First-principles data

According to DFT (LDA), Al4PAs2Sb (R3m) has an average electron effective mass of 0.32 m_0. According to DFT (r2SCAN), Al$_6$N$_5$P (P31m) has an average electron effective mass of 0.31 m_0. According to rev-vdW-DF2, platinum disulfide (R-3m) ((0001) biaxial strain, ε = -3.6%) has a lattice parameter along the a axis of 3.440 Å, a c of 32.97 Å, a calculated density of 7.641 g/cm³, a mean NN distance of 2.377 Å, a shortest center-to-vertex distance in the Pt coordination polyhedron of 2.375 Å and a d$_{max}$ from Pt to its first coordination shell of 2.382 Å. In experiments on unstrained PtS2 (hexagonal, P-3m1), the density is 7.66 g/cm³ (powder). At the MEAM (force field) level, MoPt (Pmma) (+0.5% uniaxial strain along [001]) shows a lowest optical phonon frequency at Γ (imaginary shown as negative) of 77.56 1/cm. According to MACE-MPA-0 (machine-learned potential), Si$_5$GeP$_8$ (R-3m) has a V/N of 17.6 Å³/atom. According to DFT (r2SCAN), Mn$_2$CoAl (F-43m) ((110) biaxial strain, ε = +3%) (remark: doubtful: the run may have ended in a false, metastable or unconverged electronic or spin state) has a calculated density of 6.076 g/cm³, a mean NN distance of 2.536 Å, a shortest center-to-vertex distance in the Mn coordination polyhedron of 2.526 Å and a d$_{max}$ from Mn to its first coordination shell of 2.656 Å. According to DFT (r2SCAN), La$_2$ZnGa$_3$Al$_4$ (P-4m2) has a calculated energy gap of 0.00 eV. According to DFT (r2SCAN), Ti$_2$NP (R3m) has a density of states within about 0.2 eV of the Fermi energy of 0.133 states/eV per atom, a directionally averaged bare plasma frequency of 1.875 eV, a Drude plasma frequency for light polarized in the basal plane of 1.930 eV, a Drude plasma energy ħω_p along the c axis of 1.760 eV, a (ρλ)_avg over directions of 59.69 10⁻¹⁶ Ω m² and an ab-plane ρ × λ of 56.75 10⁻¹⁶ Ω m².